Computed values

Formula & Symmetry & System & Functional & γ$_{surf}$ [J/m2] \\
\hline
InGaBP$_3$ & Cm & (010) face, slab thickness = 7.3 Å & HSE06 & 0.65 \\
Zr-Ti-In compound Zr$_4$TiIn$_3$ & I4/mmm & (100) face, slab thickness = 10.8 Å & PBEsol & 1.56 \\